Within HSE06 at r²SCAN's lattice, a nearest-neighbor S_C–Vac_C pair in 4H-SiC (4H, q = +2, Cs symmetry) is found to have a mean separation of the defect's sulfur atom from 3 neighbouring silicon atoms of 2.186 Å.